Calculated properties

compound; symmetry; case; method; remark; result
ScAuZn; P-62m, #189; -; r2SCAN; -; N(E) within ~0.4 eV of EF 0.616 states/eV per atom
MnFe2Ni3; P4/mmm; -; HSE12s; -; "N(E) within ~0.4 eV of EF 0.406 states/eV per atom; spin polarization near the Fermi level -57.53 %; largest local spin magnetic moment μ_spin 3.992 μ_B"
Pt5Pd3; P4/mmm, #123; -; r2SCAN+SOC; -; N(E) within ~0.4 eV of EF 1.411 states/eV per atom
La2Ir4GaAs3; P-4m2, #115; -; HSE03; -; N(E) within ~0.4 eV of EF 0.429 states/eV per atom
Hf3Zr2CN4; R3m, #160; neutral vacant Zr site (site 1 of 2), 30-atom simulation cell; r2SCAN+SOC; -; N(E) within ~0.4 eV of EF 0.234 states/eV per atom
Sn3Ge5; Pmm2; neutral Sn vacancy (site 2 of 3), 32-atom cell; SCAN+rVV10; -; N(E) within ~0.4 eV of EF 0.222 states/eV per atom
CoPtNi3Al3; Pm, #6; neutral C at an interstitial site, 24-atom simulation cell; optB88-vdW; -; N(E) within ~0.4 eV of EF 0.528 states/eV per atom
ScZrNi4Al2; P-6m2; -; PBEsol; -; "N(E) within ~0.4 eV of EF 0.663 states/eV per atom; GH 54.48 GPa; modulus of elasticity (Hill average) 145.2 GPa; single-crystal elastic constant C11 227.5 GPa; single-crystal elastic constant C12 117.1 GPa; single-crystal elastic constant C13 102.8 GPa"
ScPt3Al2; P6_3/mmc, #194; neutral Pt antisite on the Sc site, 48-atom simulation cell; rMS-RPBEl; -; N(E) within ~0.4 eV of EF 0.303 states/eV per atom
Sc8TiC6; P1; close pair; PBEsol; -; N(E) within ~0.4 eV of EF 0.673 states/eV per atom
Ni3ZnSi2; P6/mmm; Pd substituting for Ni, 1 in 18; optPBE-vdW; -; N(E) within ~0.4 eV of EF 0.419 states/eV per atom
Nb2VPd9; P4/mmm, #123; W dopant on a Nb site, substituted fraction x = 1/4; r2SCAN; doubtful: the average over energy may be far from the value at the Fermi level itself, and can even change the other way; "N(E) within ~0.4 eV of EF 0.656 states/eV per atom; spin polarization near the Fermi level 40.50 %"
anti-ThCr2Si2-type La2BiO2; -; Sr dopant on a Bi site, substituted fraction x = 1/5; AM05; -; N(E) within ~0.4 eV of EF 0.093 states/eV per atom
Ge4SiC; I-4m2, #119; neutral vacant C site, 30-atom simulation cell; r2SCAN; -; N(E) within ~0.4 eV of EF 0.207 states/eV per atom
NbCu2; P6/mmm, #191; Hf dopant on a Nb site, substituted fraction x = 1/12; HSE06; doubtful; N(E) within ~0.4 eV of EF 0.234 states/eV per atom
ScRh4In3; C2/m, #12; -; PBEsol; -; N(E) within ~0.4 eV of EF 0.459 states/eV per atom